Computed values

| crystal | space group | case | theory | remark | result |
|---|---|---|---|---|---|
| MgZn3Se4 | P-43m | Li(Zn) defect, chemically ordered alloy | r2SCAN with HSE06 band edges + a polaron self-interaction correction | may be too deep; the host's gap may be too narrow; this method missed its lab check | transition level above valence band (0/-1) 0.40 eV; transition level below conduction band (0/-1) 2.24 eV |
| Si2ON2 | Cmc21 | Sr on Si's site | HSE | the host's gap may be too narrow | transition level above valence band (+2/0) 1.11 eV; transition level below conduction band (+2/0) 5.49 eV; transition level above valence band (0/-1) 1.74 eV; transition level below conduction band (0/-1) 4.86 eV |